orthorhombic PtSi, Ga_Si center, 25% Ga by PBEsol => lattice parameter a 5.577 Å, length of lattice vector b 3.585 Å, lattice parameter c 6.014 Å, average distance from the dopant site to its 8 nearest neighbors 2.633 Å, per-atom volume change ΔV/V0 0.927 %